Simulation summary

β-Si3N4(0001) with 6.0 NH2/nm² and 6.0 NH/nm², band of the symmetric C-H stretch of CH3 bonded to C (3 modes per cell) at the reacting site after the step N-H* + Hf(NEtMe)4 → N-Hf(NEtMe)3* + HNEtMe, 1.5 nm² cell
functional: DFT (PBEsol)
remark: not checked against measurements; the product may have lower forms; rough, from few k-points
infrared intensity (per cell, summed over both in-plane directions): 97 km/mol

Q³ α-cristobalite SiO2(101) surface (4.9 SiOH nm⁻²), band of the symmetric N-C stretch of CH3 bonded to N (mixed with the rock of CH3 bonded to N; 2 modes per cell) at the reacting site after the step O-H* + HfCp(NMe2)3 → O-Hf(C5H5)(NMe2)2* + HNMe2, 1.6 nm² cell
functional: r2SCAN+rVV10
remark: not checked against measurements; the product may have lower forms
infrared intensity (per cell, field normal to the surface): 15 km/mol

H/Si0.5Ge0.5(100)-(2×1) with two H per dimer (one on each atom), band of the Mo-Cl stretch of Cl bonded to Mo (mixed with the skeletal bend at Mo bonded to Cl, two O and Si; one mode per cell) at the reacting site after the step Si-H* + MoO2Cl2 → Si-MoO2Cl* + HCl, 1.2 nm² cell
functional: DFT (PBEsol)
remark: not checked against measurements; one random arrangement of the alloy; the product may have lower forms
infrared intensity (per cell, field normal to the surface): 7.9 km/mol

dimerized Ge(100) slab (2×1 reconstruction, one terminal H per dimer atom), band of the Ge-H stretch of GeH bonded to three Ge (one mode per cell) at the reacting site before the step Ge-H* + HfCl4 → Ge-Cl* + HfHCl3, 1.3 nm² cell
functional: DFT (PBEsol)
remark: not checked against measurements
infrared intensity (per cell, field normal to the surface): 22 km/mol

HfO2(-111) (monoclinic, hydroxylated, terminal OH 2.3/nm², bridging OH 2.3/nm²), band of the rock of CH3 bonded to N (the highest in wavenumber of 3 such; one mode per cell) at the reacting site after the step O-H* + SiMe2(NMe2)2 → O-SiMe2(NMe2)* + HNMe2, 1.3 nm² cell
functional: rev-vdW-DF2
remark: not checked against measurements; the product may have lower forms
infrared intensity (per cell, field normal to the surface): 1.4 km/mol

AlN(0001), with OH on three in four of the top Al atoms and H2O on the rest, band of the torsion of OH bonded to Al (mixed with the torsion of OH2 bonded to Al; one mode per cell), 1.0 nm² cell
functional: DFT (PBEsol)
remark: not checked against measurements; the slab has an unscreened polarization field
infrared intensity (per cell, field normal to the surface): 0.1 km/mol

dimerized Si(100) slab (2×1 reconstruction, one terminal H per dimer atom), band of the Si-H stretch of SiH bonded to three Si (5 modes per cell) at the reacting site before the step Si-H* + MoCl5 → Si-MoCl4* + HCl, 1.2 nm² cell
functional: DFT (PBEsol)
remark: not checked against measurements; rough, from few k-points
infrared intensity (per cell, summed over both in-plane directions): 93 km/mol

amorphous InGaZnO4 with 6.9 OH per nm², band of the O-H stretch of hydrogen-bonded OH bonded to Ga and In (one mode per cell), 1.2 nm² cell
functional: DFT (PBEsol)
remark: not checked against measurements; one small patch, and a learned potential made the glass
infrared intensity (per cell, field normal to the surface): 8.0 km/mol

hydroxylated wurtzite ZnO(0001), with 5.6 bridging OH per nm², band of the umbrella of CH3 bonded to Si (3 modes per cell) at the reacting site after the step O-H* + SiMe3(NMe2) → O-SiMe3* + HNMe2, 1.1 nm² cell
functional: r2SCAN+rVV10
remark: not checked against measurements; the slab has an unscreened polarization field; the product may have lower forms
infrared intensity (per cell, field normal to the surface): 20 km/mol

GaN(10-10), with one OH on each top Ga and one H on each top N, band of the antisymmetric Ga-N stretch of NH bonded to three Ga (mixed with the skeletal bend at NH bonded to three Ga; skeletal bend at Ga bonded to three N and O; 11 modes per cell), 1.0 nm² cell
functional: r2SCAN+rVV10
remark: not checked against measurements; less sure, as it couples to atoms that were held
infrared intensity (per cell, field normal to the surface): 0.0 km/mol

otherwise hydrogen-passivated Si0.25Ge0.75(001)-2×1 surface, band of the symmetric Ge-H stretch of GeH3 bonded to Si (2 modes per cell) at the reacting site after the step Ge2H6(g) → GeH3* + GeH3* (at the two atoms of one dimer (bare Si and bare Si)), 2.5 nm² cell
functional: r2SCAN+rVV10
remark: not checked against measurements; this method's intensities are noisy on Si and Ge, and weak ones by twofold or more; the product may have lower forms
infrared intensity (per cell, field normal to the surface): 57 km/mol

hydroxylated α-Al2O3(0001) surface with 15.3 bridging OH groups per nm², band of the symmetric Mo-F stretch of F bonded to Mo (mixed with the bend of OH bonded to two Al; one mode per cell) at the reacting site after the step O-H* + O-MoF5* → (O)2MoF4* + HF (earlier: MoF6 binds at O-H and loses F as HF), 1.4 nm² cell
functional: r2SCAN+rVV10
remark: not checked against measurements; the product may have lower forms; less sure, as it couples to atoms that were held
infrared intensity (per cell, field normal to the surface): 47 km/mol

H-capped, bilayer-stepped (000-1) surface of the 4H polytype of SiC, band of the umbrella of SiH3 bonded to Si (one mode per cell) at the reacting site after the step SiH2(g) + H* → SiH3* (at a surface Si atom at a step's edge; with very narrow terraces), 2.6 nm² cell
functional: DFT (PBEsol)
remark: not checked against measurements; the product may have lower forms; rough, from few k-points
infrared intensity (per cell, summed over both in-plane directions): 200 km/mol